## Zr₂TaSe₆, neutral V_Ta in a sheet, 36-atom cell, chemical potentials of the pure elements
r2SCAN+SOC results
remark: doubtful: it includes the strain energy of another functional's geometry
E_f: 3.6 eV

## ZrTa2 in Fd-3m, neutral Ta-on-Zr antisite, 24-atom cell, Zr-rich
r²SCAN results
E_f: 0.0 eV

## TiMo₃C₂N₂ in P3m1, trigonal, neutral V_Mo (site 3 of 3), 32-atom cell, chemical potentials of the pure elements
GGA-PBEsol results
E_f: 3.8 eV

## HfSeH₂ in R3m, rhombohedral, neutral V_H (site 2 of 2), 32-atom cell, chemical potentials of the pure elements
r²SCAN results
E_f: 0.4 eV